First-principles data

| Crystal | Functional | Remark | Energy of the highest point on the proposed path relative to the adsorbed reactant [eV] | Apparent barrier along the proposed path, referenced to the gas-phase reactant [eV] |
|---|---|---|---|---|
| surface reaction HCl(ads) → Cl(ads) + H(ads) on Mo(321) | optB88-vdW//rev-vdW-DF2 | the same calculation in rev-vdW-DF2 missed its lab check; no saddle, as the path falls straight to the products | 0.00 | -0.41 |